Calculated properties

[r2SCAN+rVV10] pristine tungsten (110) substrate, surface W atom (bonded to 10 W, and to 2 C of the adsorbate; 0.1 Å above the adsorbate-free surface's top heavy atom; one of 2 alike) beside the adsorbed product of the step CoCp2 → Co(C5H5)* + C5H5*, surface coverage 0.88 nm⁻² (remark: the product may have lower forms): d_min(W–W) = 2.71 Å, longest W-W bond distance = 3.24 Å, distance from W to the nearest C atom of the adsorbate = 2.36 Å, maximum W–C bond distance to the adsorbate = 2.42 Å